Calculated properties

With r2SCAN+rVV10, we obtain for Na4SnO3 (Cc) a magnetization M of 0.00 μ_B/atom.